Computed values

gaseous YCp(SiH3), name: (cyclopentadienyl)(silyl)yttrium by ωB97M-V//ωB97X-D3(BJ) (remark: not checked against measurements) => EA (adiabatic) 0.93 eV
the reaction Pt(MeCp)* + O* → Pt(cyclo[C(CH2)CHCHCHCH])* + OH* on Pt(111) by rev-vdW-DF2 (remark: this method puts whole depositions too far uphill; an adsorbate's ring lies on the surface, and has nearly left its metal) => reaction energy at infinite separation of the adsorbed species -0.03 eV
gas-phase dissociation FeCpH(CO) → FeCpH + CO by CCSD(T)//ωB97X-D3(BJ) (remark: not checked against measurements; some of this molecule's thresholds have a large triples correction) => bond dissociation energy at 0 K 1.01 eV
interstitial oxygen just below the silicon-terminated (10-12) surface of NbSi2, the most weakly bound atom of an adsorbed layer of 9.8 O atoms/nm² (10 per cell), with the others left on the surface, most stable site 2.15 to 4.3 Å deep by r²SCAN+rVV10 on rescaled rev-vdW-DF2 geometries (remark: the same calculation in rev-vdW-DF2 missed its lab check on pure metals; the layer reconstructs the surface, and other reconstructions may be lower; reference state: metastable, as a structure with one of the layer's atoms under the surface lies lower) => E_rel with respect to O_ads 2.75 eV
adsorbate-free Rh(111) surface, ordered monolayer of the thiol C12H23F3S (R-SH → RS* + ½ H2, R = 12,12,12-trifluorododecyl) by r²SCAN+rVV10 on rev-vdW-DF2 geometries (remark: this kind of calculation missed its lab check) => surface coverage that minimizes the energy per molecule (out of 3.22, 4.02 and 4.6) 4.02 molecules/nm²
O monovacancy near the interface of ZnO(11-20) capped with amorphous Al2O3, 2.3 Å into the ZnO from interface 1, total charge 0, reaction: the O vacancy + H2 → 2 H on its cations by RPBE (remark: one path at one site in one model; not checked against measurements) => reaction energy -0.85 eV
gaseous CoCp(NCMe), name: (acetonitrile)(cyclopentadienyl)cobalt by ωB97M-V//ωB97X-D3(BJ) => proportion of Co 3d character in the extra electron's orbital in the optimised anion structure 92 %, proportion of C 2p character in the extra electron's orbital in the optimised anion structure 6 %, √⟨r²⟩ of the excess-electron orbital at the anion's equilibrium structure 1.0 Å
polar orthorhombic (Pca21) Hf0.75Zr0.25O2 with Ca on 3.12% of the cation sites and compensating vacancies on 1.56% of the O sites, stress-free, one quasi-random Hf23Zr8CaO63 cell by r2SCAN (remark: not checked against measurements) => mean optical dielectric constant 4.73
a-Ga-Zn-O (cation ratio Ga:Zn = 1:5), O atom (neighbours Zn at 1.95 Å (which has 5 O), Zn at 1.98 Å (4 O), Zn at 1.99 Å (4 O), Zn at 2.02 Å (4 O)), defect-free, quenched sample 3, 1 eV broadening, energy scale calibrated to ZnO's measured peak by r²SCAN with a full core hole (remark: not checked against measurements; a learned potential made the glass) => X-ray absorption cross-section σ at O K-edge peak 1 of 3 0.95 Mb, O K-edge XAS intensity at the top of peak 2 of 3 (as a cross section) 0.71 Mb, O K-edge XANES peak cross-section (peak 3 of 3) 0.42 Mb
uncovered hexagonal La2O3(0001), band of the Hf-O stretch of O bonded to Hf and three La (mixed with the La-O stretch of O bonded to Hf and three La; Hf-O stretch of O bonded to Hf and two La; one mode per cell) at the reacting site after the step HfCl4 → HfCl3* + Cl*, 1.2 nm² cell by PBEsol (remark: such values missed their lab check in r2SCAN+rVV10; other bonds also changed, which the equation doesn't show; the product may have lower forms) => harmonic frequency 568 cm⁻¹
gaseous SnFCl, name: chlorofluorotin by G0W0@ωB97X-D3(BJ)//ωB97X-D3(BJ) (remark: not checked against measurements) => vertical ionization energy from occupied level 8 (counted from the HOMO, degenerate levels as one) 24.5 eV, vertical ionization energy from occupied level 9 (counted from the HOMO, degenerate levels as one) 35.0 eV
hydrogen diffusion from below toward the Pd(111) surface, the most weakly bound atom of an adsorbed layer of 10.1 H atoms/nm² (6 per cell), with the others left on the surface, from its most stable site 2.15 to 4.3 Å deep to that up to 2.15 Å deep by RPBE on rescaled rev-vdW-DF2 geometries (remark: not checked against measurements) => ZPE-uncorrected overall barrier 0.12 eV
SiH2(NEt2)2 adsorbed on bare TiN(111), ending in Ti, coverage 0.68 per nm², reacted: split into SiC8H20N2 (on Ti) and 2 × H (on Ti), 2 Si-H and 1 C-H bonds opened and 1 Si-H bond formed by r²SCAN+rVV10 (remark: this method missed its lab check; the slab's magnetism is unchecked; the slab's magnetism is probably much exaggerated; other products may be lower) => reactive adsorption energy from the gas (negative if exothermic) -6.32 eV
interstitial F at the coincidence interface of B20 CoSi(001) with Ru(0001), one solute atom per 0.96 nm², matched at 5:15 surface cells, rotated by 11.6°, Ru strained by 2.5% and -1.4% by PBEsol (remark: not checked against measurements; an idealized interface, with no sites tried inside the Ru; the interface was relaxed in a higher electronic state) => minimum segregation energy over all sites, referenced to an interstitial site in bulk CoSi (negative = attractive) -2.45 eV
Ru (P63/mmc), F-S pair (F off-centre on a vacant Ru site and S on Ru's site), 96-site supercell by RPBE on rescaled r²SCAN geometries (remark: the same calculation in r2SCAN missed its lab check on indium's pairs in Cu and Ag; may include binding to the vacancy beside F; the two sharing one site, which wasn't tried, may be lower; the interaction reaches far, so further shells and periodic images may matter) => E_b of the most stable configuration found (E_b > 0 for attraction) 1.332 eV
reaction [Rh(H2O)6]³⁺ + C3H3N2⁻ ⇌ [Rh(C3H4N2)(OH)(H2O)4]²⁺ + H2O in aqueous solution, ligand, in any protonation state: imidazole by PBE0-D3(BJ)/SMD//B3LYP-D4 with no outer waters (remark: the same calculation in ωB97M-V/SMD missed its lab check; the method's mean absolute error on like measurements is 10.0 log units) => common logarithm of the equilibrium binding constant at 25 °C 36.4